Calculated properties

With r2SCAN+rVV10, we obtain for tetragonal V5SbO15 (P4/n, tetragonal) a magnetic moment of 0.00 Bohr magnetons per atom. With r²SCAN, we obtain for tetragonal MnCo2 (I4/mmm, tetragonal) a magnetic moment of 2.37 Bohr magnetons per atom.